Computed values

r2SCAN+D3(BJ)-ATM gives Ge substituting for Nb in KNaLaNbO5 (space group P4/nmm) (1 in 4) a total spin moment per cell of 1 μB and a maximum atom-resolved spin moment of 0.222 μB.

LDA gives a neutral Cd vacancy (site 1 of 2) in Cd2Zn4SeTe5 (space group P3m1) (36-atom cell, from the pure elements) (remark: doubtful: it includes the strain energy of another functional's geometry) an energy of formation of 2.13 eV.

LDA gives the (11-20) surface of LaPdAuAg (space group R3m) (11.5 Å film) a work function of 4.14 eV.

OFR2 predicts that a neutral phosphorus-on-germanium antisite (P<sub>Ge</sub>) in CaRh<sub>2</sub>GeP (space group No. 107) (25-atom simulation cell, with respect to the elemental phases) (remark: doubtful: it includes the strain energy of another functional's geometry) has an energy of formation of -0.19 eV.

HISS predicts that a sheet of ordered PtS<sub>0.75</sub>Se<sub>1.25</sub> has a calculated widest gap in the density of states around E<sub>F</sub> of 2.402 eV and a calculated HOMO-LUMO energy gap ΔE<sub>HL</sub> of 2.402 eV.

HSE06 predicts that the (010) surface of Sc6Zn5Si (space group Cmmm) (7.0 Å film) has a work function of 4.03 eV.

PBEsol gives a (010) slab of Pt<sub>2</sub>GeBi (space group No. 57) (7.3 Å thick) a surface energy of 0.85 J m-2.

HSE06 predicts that ruthenium substituting for rhodium (Ru<sub>Rh</sub>) in WRh<sub>3</sub> (space group No. 194) (1 of 18 replaced) has a ΔE<sub>sub</sub> of 0.09 eV.

r2SCAN+SOC predicts that a (110) slab of Pd<sub>2</sub>AgSn (space group No. 225) (6.8 Å thick) has a surface energy of 1.05 J m-2.

In experiments on Sn3N4 (Fd-3m), the shear modulus is 64 GPa (γ, spinel, nanoindentation). PET-MAD-S 1.6 (machine-learned potential) predicts that spinel Sn<sub>3</sub>N<sub>4</sub> has a G<sub>H</sub> of 102.7 GPa, a Young's modulus (Voigt–Reuss–Hill average) of 260.4 GPa, a stiffness matrix element C11 of 276.1 GPa, a stiffness matrix element C12 of 141.9 GPa, a stiffness matrix element C44 of 136.6 GPa and a Poisson's ratio ν<sub>H</sub> in the Hill approximation of 0.268.

HISS predicts that tungsten substituting for molybdenum (W<sub>Mo</sub>) (next to 6 Mo and 2 Ta) in TaMo<sub>8</sub> (space group No. 139) (1 of 24 replaced) has a D(E) averaged from about 0.4 eV below to about 0.4 eV above E<sub>F</sub> of 0.397 states/eV per atom.

r²SCAN gives a (100) slab of monoclinic NiTi (5.6 Å thick) (remark: doubtful: it includes the strain energy of another functional's geometry) a surface energy of 2.28 J m-2.